Calculated properties

| formula | system | functional | remark | E<sub>seg</sub> at the most favorable segregation site, relative to a substitutional site in bulk Ir (negative if bound) [eV] |
|---|---|---|---|---|
| Cu at the Σ7 (321)[-111] symmetric tilt grain boundary in fcc Ir | one solute atom per 0.83 nm² | DFT (PBEsol) | the same calculation in r2SCAN missed its lab check | -0.15 |
| O segregated to the coincidence interface between Ir(111) and TiN(001) | one solute atom per 1.02 nm², matched at 16:11 surface cells, rotated by 4.3°, TiN strained by 3.6% and 0.3% | DFT (r2SCAN) | not checked against measurements; an idealized interface, with no sites tried inside the TiN | -2.58 |